Calculated properties

A silicon-site vacancy complexed with antisite carbon on the silicon sublattice in 4H-SiC (4H polytype, charge -3, spin 1/2, on the hexagonal site of Si and the quasi-cubic site of Si, about Cs symmetry, nucleus: C with 1 C at 1.67 Å and 3 Si at 1.92 to 1.94 Å, 2.6 Å from the atom with the most spin, mean of 2 alike) was studied in hybrid DFT (HSE06), where its smallest-magnitude principal value of the ¹³C hyperfine tensor equals 14.2 MHz, its intermediate-magnitude principal value of the ¹³C hyperfine tensor equals 14.3 MHz, its ¹³C hyperfine tensor eigenvalue with the largest absolute value equals 19.7 MHz and its core spin-polarisation contribution to the ¹³C Fermi contact term equals -1.18 MHz.